According to r²SCAN+D3(BJ), LiCdH2 [P4/mmm] has a density of states within about 0.2 eV of the Fermi level of 0.164 states/eV per atom and a mean Fermi velocity of 9.133 10⁵ m/s. According to DFT (LDA), CsCl-type RuSi [Pm-3m] has a density of states within about 0.2 eV of the Fermi level of 0.130 states/eV per atom.